Calculated properties

TiPt6Sn (P4/mmm, #123) by DFT (PBEsol) -> K0 243 GPa
B20 cobalt monosilicide by GFN1-xTB (tight binding) -> atomic volume 11.5 A^3/atom